Relaxed structures from a DFT study of SiH2I adsorbed on Ni/Si-terminated NiSi(111) precovered with 1.3 iPr-amd per nm²

They can include metastable forms and reference structures, such as a clean host or a free molecule. Learned potentials proposed many of the starting structures, and made any amorphous part.

A slab (C16H36IN4Ni56Si65), relaxed in rev-vdW-DF2 with the first 68 atoms held:
178
Lattice="12.7812 0 0 -2.3901 12.0786 0 0 0 27.5" pbc="T T F"
Si 12.391 1.375 6
Si 5.402 4.395 6
Si 11.195 7.415 6
Si 4.207 10.434 6
Ni 7.761 0.351 6.214
Ni 0.773 3.371 6.214
Ni 6.566 6.391 6.214
Ni -0.422 9.41 6.214
Si 2.795 2.331 6.349
Si 8.588 5.351 6.349
Si 1.6 8.37 6.349
Si 7.393 11.39 6.349
Si 8.068 2.721 6.425
Si 1.08 5.741 6.425
Si 6.873 8.76 6.425
Si -0.115 11.78 6.425
Ni 10.09 1.681 6.56
Ni 3.102 4.701 6.56
Ni 8.895 7.721 6.56
Ni 1.907 10.74 6.56
Si 5.46 0.657 6.774
Si 11.253 3.677 6.774
Si 4.265 6.697 6.774
Si 10.058 9.716 6.774
Ni 4.741 2.824 7.511
Ni 10.534 5.844 7.511
Ni 3.546 8.863 7.511
Ni 9.339 11.883 7.511
Ni 1.213 1.257 7.78
Ni 7.007 4.277 7.78
Ni 0.018 7.296 7.78
Ni 5.811 10.316 7.78
Si 7.483 0.404 8.517
Si 0.494 3.424 8.517
Si 6.288 6.443 8.517
Si -0.701 9.463 8.517
Ni 8.646 2.4 8.731
Ni 1.658 5.42 8.731
Ni 7.451 8.439 8.731
Ni 0.463 11.459 8.731
Si 10.668 1.36 8.866
Si 3.16 1.75 8.942
Si 3.68 4.379 8.866
Si 8.953 4.77 8.942
Si 9.473 7.399 8.866
Si 1.965 7.789 8.942
Si 2.485 10.419 8.866
Si 7.758 10.809 8.942
Ni 5.182 0.71 9.077
Ni 10.975 3.73 9.077
Ni 3.987 6.749 9.077
Ni 9.78 9.769 9.077
Si 6.345 2.706 9.291
Si -0.643 5.725 9.291
Si 5.15 8.745 9.291
Si -1.838 11.765 9.291
Ni -0.167 1.853 10.028
Ni 5.627 4.873 10.028
Ni -1.362 7.892 10.028
Ni 4.432 10.912 10.028
Ni 9.087 0.286 10.296
Ni 2.099 3.305 10.296
Ni 7.892 6.325 10.296
Ni 0.903 9.345 10.296
Si 8.368 2.453 11.033
Si 1.38 5.472 11.033
Si 7.173 8.492 11.033
Si 0.185 11.512 11.033
Ni 3.732 1.441 11.24
Ni 9.523 4.438 11.213
Ni 8.321 10.497 11.241
Ni 2.5 7.483 11.281
Si 5.774 0.394 11.4
Si 11.549 3.384 11.415
Si 4.531 6.403 11.416
Si 10.352 9.439 11.402
Si 2.832 9.859 11.437
Si 11.022 0.79 11.467
Si 4.034 3.812 11.464
Ni -0.952 5.749 11.54
Si 9.817 6.818 11.473
Ni 4.829 8.765 11.534
Ni 6.057 2.753 11.578
Ni -2.127 11.808 11.598
Si 1.435 1.727 11.762
Si 7.238 4.746 11.785
Si 0.207 7.763 11.906
Si 6.021 10.768 11.855
Ni 6.493 6.919 12.517
Ni 7.714 0.906 12.59
Ni 0.697 3.933 12.575
Ni -0.496 9.966 12.612
Ni 9.942 2.369 12.844
Ni 8.723 8.378 12.845
Ni 1.775 11.426 12.818
Ni 2.948 5.382 12.854
Si 3.384 1.394 13.602
Si 9.217 4.435 13.591
Si 8.072 10.486 13.602
Ni 11.496 0.493 13.709
Ni 4.527 3.48 13.671
Ni 10.306 6.526 13.692
Si 2.227 7.451 13.681
Ni 3.325 9.532 13.661
Si 5.229 8.372 13.829
Ni 1.027 1.617 13.936
Si 6.452 2.363 13.935
Si -0.491 5.476 13.857
Si 10.665 8.898 13.947
Si 3.757 11.883 13.942
Si 11.888 2.87 13.991
Ni 6.85 4.645 13.973
Si 4.903 5.848 14.03
Si -1.762 11.427 13.981
Ni 5.763 10.72 14.146
Si 2.321 3.569 14.211
Ni -0.076 7.805 14.242
Si 9.291 0.663 14.273
Si 8.066 6.572 14.274
Si 1.141 9.764 14.289
H 1.738 11.974 15.633
H 9.233 2.878 15.719
H 6.509 8.712 15.863
N 0.832 10.196 16.023
N 8.975 0.891 16.052
N 6.16 10.706 16.126
N -0.195 8.136 16.252
Si 1.777 3.899 16.45
H -0.833 6.205 16.367
H 0.71 4.93 16.52
H 9.92 7.553 16.463
C 9.119 2.258 16.625
C 1.415 11.461 16.554
H 1.872 0.398 16.703
C 6.367 9.369 16.744
H 6.949 2.482 16.793
H 4.277 8.76 16.808
C 0.156 9.287 16.789
H 3.441 10.723 16.763
C 6.407 11.826 16.776
H 11.265 2.019 16.936
H 8.505 9.688 17.001
H 3.293 1.371 17.133
C -0.835 7.061 17.06
C 2.843 0.37 17.22
H 1.317 2.733 17.26
C 7.862 2.794 17.323
H 7.884 3.895 17.301
C 10.399 2.474 17.441
C 10.478 7.32 17.382
C 2.688 11.241 17.369
H 10.59 3.556 17.524
C 5.151 8.798 17.474
C 7.668 9.208 17.533
H 7.886 8.133 17.604
H 5.492 0.142 17.661
I 3.735 4.819 17.725
H 10.034 6.41 17.818
H 5.376 7.764 17.779
H 1.052 6.664 18.106
H 10.331 8.144 18.095
H -0.989 10.494 18.112
C -0.231 9.701 18.185
H 2.685 0.186 18.29
C -0.03 6.605 18.291
H 2.517 10.657 18.287
C 6.507 11.888 18.278
H 7.78 2.49 18.377
H 4.88 9.368 18.375
H 10.33 2.071 18.462
H -0.275 5.553 18.501
H 7.624 9.602 18.557
H 7.559 11.909 18.599
H 8.417 0.718 18.652
H 0.621 10.104 18.743
H 6.015 11.029 18.739
H -0.659 8.883 18.755
H -0.256 7.168 19.206

A slab (C16H36IN4Ni56Si65), relaxed in rev-vdW-DF2 with the first 68 atoms held:
178
Lattice="12.7812 0 0 -2.3901 12.0786 0 0 0 27.5" pbc="T T F"
Si 12.391 1.375 6
Si 5.402 4.395 6
Si 11.195 7.415 6
Si 4.207 10.434 6
Ni 7.761 0.351 6.214
Ni 0.773 3.371 6.214
Ni 6.566 6.391 6.214
Ni -0.422 9.41 6.214
Si 2.795 2.331 6.349
Si 8.588 5.351 6.349
Si 1.6 8.37 6.349
Si 7.393 11.39 6.349
Si 8.068 2.721 6.425
Si 1.08 5.741 6.425
Si 6.873 8.76 6.425
Si -0.115 11.78 6.425
Ni 10.09 1.681 6.56
Ni 3.102 4.701 6.56
Ni 8.895 7.721 6.56
Ni 1.907 10.74 6.56
Si 5.46 0.657 6.774
Si 11.253 3.677 6.774
Si 4.265 6.697 6.774
Si 10.058 9.716 6.774
Ni 4.741 2.824 7.511
Ni 10.534 5.844 7.511
Ni 3.546 8.863 7.511
Ni 9.339 11.883 7.511
Ni 1.213 1.257 7.78
Ni 7.007 4.277 7.78
Ni 0.018 7.296 7.78
Ni 5.811 10.316 7.78
Si 7.483 0.404 8.517
Si 0.494 3.424 8.517
Si 6.288 6.443 8.517
Si -0.701 9.463 8.517
Ni 8.646 2.4 8.731
Ni 1.658 5.42 8.731
Ni 7.451 8.439 8.731
Ni 0.463 11.459 8.731
Si 10.668 1.36 8.866
Si 3.16 1.75 8.942
Si 3.68 4.379 8.866
Si 8.953 4.77 8.942
Si 9.473 7.399 8.866
Si 1.965 7.789 8.942
Si 2.485 10.419 8.866
Si 7.758 10.809 8.942
Ni 5.182 0.71 9.077
Ni 10.975 3.73 9.077
Ni 3.987 6.749 9.077
Ni 9.78 9.769 9.077
Si 6.345 2.706 9.291
Si -0.643 5.725 9.291
Si 5.15 8.745 9.291
Si -1.838 11.765 9.291
Ni -0.167 1.853 10.028
Ni 5.627 4.873 10.028
Ni -1.362 7.892 10.028
Ni 4.432 10.912 10.028
Ni 9.087 0.286 10.296
Ni 2.099 3.305 10.296
Ni 7.892 6.325 10.296
Ni 0.903 9.345 10.296
Si 8.368 2.453 11.033
Si 1.38 5.472 11.033
Si 7.173 8.492 11.033
Si 0.185 11.512 11.033
Ni 9.551 4.467 11.238
Ni 2.532 7.455 11.245
Ni 3.71 1.448 11.255
Ni 8.321 10.503 11.252
Si 5.705 0.371 11.4
Si 11.027 0.791 11.44
Si 11.576 3.411 11.401
Si 4.553 6.405 11.401
Si 10.324 9.417 11.409
Si 4.044 3.806 11.492
Si 9.833 6.828 11.49
Ni 4.834 8.763 11.52
Si 2.823 9.845 11.461
Ni 6.074 2.73 11.586
Ni -0.927 5.769 11.594
Ni -2.142 11.798 11.565
Si 7.276 4.718 11.689
Si 6.041 10.754 11.744
Si 0.242 7.767 11.79
Si 1.428 1.734 11.866
Ni -0.513 9.949 12.517
Ni 7.607 0.855 12.598
Ni 0.719 3.93 12.632
Ni 6.441 6.946 12.619
Ni 9.917 2.344 12.793
Ni 3.069 5.411 12.943
Ni 8.729 8.381 12.866
Ni 1.739 11.377 12.871
Si 3.464 1.38 13.638
Si 9.184 4.399 13.626
Si 2.187 7.393 13.634
Si 7.973 10.451 13.638
Ni 11.455 0.455 13.676
Ni 4.652 3.429 13.709
Ni 3.298 9.485 13.676
Ni 6.89 4.623 13.82
Ni 10.246 6.495 13.75
Si 5.299 8.511 13.808
Si 11.836 2.824 13.922
Ni 5.661 10.702 13.907
Si -1.77 11.398 13.918
Si 6.748 2.434 14.006
Si -0.573 5.391 13.976
Ni -0.173 7.644 13.982
Si 10.691 8.883 13.985
Ni 1.05 1.629 14.148
Si 3.645 11.767 14.087
Si 9.242 0.654 14.235
Si 2.44 3.624 14.192
Si 5.033 5.805 14.197
Si 7.98 6.603 14.241
Si 1.071 9.543 14.201
N 6.169 0.429 15.692
C 7.153 1.539 15.74
N 8.561 1.078 15.793
H 0.831 1.585 15.891
N 5.22 6.329 16.008
H 9.583 6.82 16.049
N 7.544 6.886 16.003
H 3.404 5.402 16.079
Si 1.715 2.85 16.227
H 3.074 7.942 16.236
H 8.846 9.233 16.305
H 1.568 10.725 16.35
H 3.591 0.382 16.496
H 8.587 11.851 16.5
H 7.389 3.502 16.61
C 6.327 6.811 16.603
H 10.883 2.266 16.691
H 5.749 2.83 16.721
H 4.002 9.929 16.671
C 6.817 2.583 16.807
C 3.968 6.029 16.792
C 8.811 7.112 16.794
H 7.152 10.865 16.868
C 1.778 11.637 16.936
C 3.274 11.953 16.967
C 9.232 0.936 17.1
C 3.066 7.234 17.076
C 9.13 8.568 17.133
H 2.719 2.326 17.201
H 2.034 6.876 17.207
C 7.715 11.762 17.169
H 10.218 8.663 17.277
C 10.073 2.168 17.43
H 9.483 3.092 17.397
C 4.07 10.724 17.428
I 0.23 4.364 17.587
H 5.13 10.961 17.576
H 5.798 0.665 17.723
H 8.641 5.147 17.722
H 7.022 2.266 17.843
H 8.442 0.826 17.863
H 4.951 4.388 17.851
C 4.186 5.154 18.03
C 9.016 6.152 17.966
C 6.215 7.357 18.004
H 3.341 7.777 17.992
H 1.412 11.458 17.959
H 6.92 8.179 18.14
H 8.648 8.926 18.053
H 10.097 6.065 18.157
H 5.212 7.749 18.181
H 8.09 11.623 18.195
H 3.239 4.646 18.264
H 10.533 2.082 18.428
H 3.662 10.341 18.378
H 6.425 6.594 18.764
H 4.462 5.731 18.922
H 8.543 6.491 18.897

A slab (C16H36IN4Ni56Si65), relaxed in rev-vdW-DF2 with the first 68 atoms held:
178
Lattice="12.7812 0 0 -2.3901 12.0786 0 0 0 27.5" pbc="T T F"
Si 12.391 1.375 6
Si 5.402 4.395 6
Si 11.195 7.415 6
Si 4.207 10.434 6
Ni 7.761 0.351 6.214
Ni 0.773 3.371 6.214
Ni 6.566 6.391 6.214
Ni -0.422 9.41 6.214
Si 2.795 2.331 6.349
Si 8.588 5.351 6.349
Si 1.6 8.37 6.349
Si 7.393 11.39 6.349
Si 8.068 2.721 6.425
Si 1.08 5.741 6.425
Si 6.873 8.76 6.425
Si -0.115 11.78 6.425
Ni 10.09 1.681 6.56
Ni 3.102 4.701 6.56
Ni 8.895 7.721 6.56
Ni 1.907 10.74 6.56
Si 5.46 0.657 6.774
Si 11.253 3.677 6.774
Si 4.265 6.697 6.774
Si 10.058 9.716 6.774
Ni 4.741 2.824 7.511
Ni 10.534 5.844 7.511
Ni 3.546 8.863 7.511
Ni 9.339 11.883 7.511
Ni 1.213 1.257 7.78
Ni 7.007 4.277 7.78
Ni 0.018 7.296 7.78
Ni 5.811 10.316 7.78
Si 7.483 0.404 8.517
Si 0.494 3.424 8.517
Si 6.288 6.443 8.517
Si -0.701 9.463 8.517
Ni 8.646 2.4 8.731
Ni 1.658 5.42 8.731
Ni 7.451 8.439 8.731
Ni 0.463 11.459 8.731
Si 10.668 1.36 8.866
Si 3.16 1.75 8.942
Si 3.68 4.379 8.866
Si 8.953 4.77 8.942
Si 9.473 7.399 8.866
Si 1.965 7.789 8.942
Si 2.485 10.419 8.866
Si 7.758 10.809 8.942
Ni 5.182 0.71 9.077
Ni 10.975 3.73 9.077
Ni 3.987 6.749 9.077
Ni 9.78 9.769 9.077
Si 6.345 2.706 9.291
Si -0.643 5.725 9.291
Si 5.15 8.745 9.291
Si -1.838 11.765 9.291
Ni -0.167 1.853 10.028
Ni 5.627 4.873 10.028
Ni -1.362 7.892 10.028
Ni 4.432 10.912 10.028
Ni 9.087 0.286 10.296
Ni 2.099 3.305 10.296
Ni 7.892 6.325 10.296
Ni 0.903 9.345 10.296
Si 8.368 2.453 11.033
Si 1.38 5.472 11.033
Si 7.173 8.492 11.033
Si 0.185 11.512 11.033
Ni 9.551 4.467 11.238
Ni 2.532 7.455 11.245
Ni 3.71 1.448 11.255
Ni 8.321 10.503 11.252
Si 5.705 0.371 11.4
Si 11.027 0.79 11.441
Si 11.576 3.411 11.402
Si 4.553 6.405 11.4
Si 10.325 9.418 11.409
Si 4.044 3.807 11.492
Si 9.833 6.829 11.49
Ni 4.834 8.763 11.521
Si 2.823 9.845 11.461
Ni 6.074 2.73 11.586
Ni -0.927 5.769 11.594
Ni -2.142 11.798 11.565
Si 7.276 4.718 11.689
Si 6.041 10.754 11.744
Si 0.242 7.767 11.791
Si 1.428 1.734 11.867
Ni -0.513 9.95 12.518
Ni 7.607 0.855 12.598
Ni 0.719 3.931 12.631
Ni 6.442 6.946 12.618
Ni 9.917 2.344 12.795
Ni 3.068 5.412 12.942
Ni 8.729 8.381 12.867
Ni 1.739 11.377 12.871
Si 3.464 1.381 13.636
Si 9.184 4.4 13.625
Si 2.187 7.395 13.633
Si 7.973 10.451 13.638
Ni 11.456 0.455 13.677
Ni 4.652 3.43 13.709
Ni 10.247 6.496 13.749
Ni 3.298 9.486 13.678
Ni 6.889 4.624 13.82
Si 5.297 8.508 13.811
Si 11.836 2.824 13.924
Ni 5.66 10.7 13.906
Si -1.769 11.4 13.918
Si 6.749 2.435 14.006
Si -0.573 5.391 13.975
Ni -0.173 7.645 13.983
Si 10.691 8.884 13.985
Si 3.645 11.768 14.088
Si 9.242 0.652 14.234
Ni 1.051 1.631 14.15
Si 2.44 3.627 14.191
Si 5.032 5.808 14.197
Si 7.981 6.603 14.24
Si 1.072 9.544 14.203
N 6.161 0.436 15.691
C 7.153 1.54 15.74
N 8.558 1.07 15.792
H 0.845 1.578 15.892
N 5.224 6.322 16.012
H 9.587 6.81 16.044
N 7.548 6.878 16.005
H 3.403 5.402 16.081
Si 1.711 2.858 16.226
H 3.079 7.938 16.231
H 8.854 9.22 16.313
H 1.539 10.748 16.344
H 3.573 0.409 16.458
H 8.557 11.79 16.508
H 7.412 3.498 16.612
C 6.333 6.798 16.608
H 10.903 2.207 16.697
H 5.761 2.849 16.716
H 3.965 9.945 16.686
C 6.826 2.587 16.806
C 3.969 6.027 16.795
C 8.818 7.098 16.792
H 7.098 10.835 16.866
C 1.749 11.667 16.918
C 3.246 11.974 16.964
C 9.224 0.912 17.101
C 3.074 7.236 17.077
C 9.138 8.552 17.138
H 2.716 2.343 17.204
H 2.041 6.883 17.216
C 7.678 11.719 17.171
H 10.226 8.646 17.283
C 10.089 2.126 17.434
H 9.517 3.062 17.399
C 4.026 10.741 17.442
I 0.217 4.365 17.582
H 5.086 10.971 17.606
H 5.767 0.691 17.715
H 8.66 5.125 17.704
H 7.023 2.267 17.843
H 8.43 0.819 17.861
H 4.941 4.381 17.858
H 1.368 11.507 17.939
C 4.177 5.15 18.034
C 9.027 6.13 17.957
C 6.225 7.33 18.015
H 3.357 7.785 17.986
H 10.108 6.049 18.15
H 8.655 8.907 18.06
H 5.227 7.732 18.194
H 6.941 8.141 18.163
H 8.044 11.569 18.199
H 3.229 4.644 18.262
H 10.543 2.031 18.433
H 3.601 10.364 18.387
H 6.424 6.554 18.766
H 4.451 5.725 18.927
H 8.55 6.457 18.89
